First-principles data

Q: What does r2SCAN give for B2LaTi2 in Fmmm?
A: The DOS within ~0.4 eV of EF is 0.684 states/eV per atom.

Task: estimate the r²SCAN+rVV10 result for Cl substituting for S in Fe2SSe in P4mm (1 in 8) (remark: doubtful).
Answer: DOS within ~0.4 eV of EF 0.612 states/eV per atom

Q: What does r²SCAN+SOC give for Ir3Sc4 in R-3m?
A: The DOS within ~0.4 eV of EF is 0.489 states/eV per atom.

Q: What does vdW-DF give for Sr2Au4ZnSi3 in C222?
A: The DOS within ~0.4 eV of EF is 0.389 states/eV per atom.

Task: estimate the BEEF-vdW result for H_i⁰ in AsFeNi in P31m (27-site supercell) (remark: not the ground state).
Answer: DOS within ~0.4 eV of EF 0.765 states/eV per atom, spin polarization P close to the Fermi level -36.10 %, total spin magnetic moment of the cell 20.72 μB and maximum atom-resolved spin moment 2.496 μB

Task: estimate the r2SCAN result for V_Zr⁰ (site 2 of 3) in C2Sn2TiZr3 in P3m1 (32-site supercell).
Answer: DOS within ~0.4 eV of EF 0.347 states/eV per atom

Task: estimate the SCAN+rVV10 result for a neutral Bi interstitial in Ca2BiAs in P4/mmm (32-atom cell).
Answer: DOS within ~0.4 eV of EF 0.447 states/eV per atom

Task: estimate the PBEsol result for Si_Tl in KTe5Tl in Cm (1 out of 4).
Answer: DOS within ~0.4 eV of EF 0.250 states/eV per atom